Computed values

compound & space group & system & method & remark & result \\
\hline
Sn$_4$PbSe$_5$ & I4/m & +1.2% uniaxial strain parallel to [100] & DFT (PBEsol) & - & strain-induced change in total energy 1.086 meV per atom; uniaxial stress σ (positive in tension) 1.098 GPa \\
Sn$_3$SeTe$_2$ & P$\bar{3}$m1 & - & PET-OMAD-S (machine-learned potential) & without LO-TO splitting & ω$_{max}$(Γ) 136 cm⁻¹ \\
TiNiCo$_6$ & I4/mmm & - & DFT (PBEsol) & - & mean density of states in a window of roughly ±0.4 eV centred on E$_F$ 1.197 states/eV per atom; spin polarization P close to the Fermi level -45.13 %; highest spin magnetic moment among all atomic sites 1.330 μ_B; magnetocrystalline anisotropy K per atom (K > 0 for an easy axis) 0.001 meV per atom; MCA energy density (+ easy axis, − easy plane) 0.009 MJ/m³; m$_L$ (most magnetic element) 0.063 μ_B \\
tetragonal LaGeO2Br & I4mm, no. 107 & - & TASK & - & CBM effective mass 0.71 m_0 \\
MgCdZnHgTe4 & Pmm2 & -1% uniaxial strain along [010] & DFT (PBEsol) & - & calculated minimum direct energy gap 0.641 eV \\
2H-TaS$_2$ & - & - & DFT (LDA) & doubtful: it includes the strain energy of another functional's geometry & relative energy vs. the R$\bar{3}$m polymorph -23.61 meV per atom \\
NiPt$_3$Si$_8$ & Pm$\bar{3}$m & biaxially strained by +2.4% in the (110) plane, cell otherwise fixed & DFT (r2SCAN) & doubtful & strain-induced change in total energy 17.43 meV per atom \\
MgZnGa$_2$Al$_2$O$_8$ & Imm2 & biaxially strained by -1.5% in the (001) plane, cell otherwise fixed & mTASK & - & 50th-percentile optical transition energy 14.79 eV \\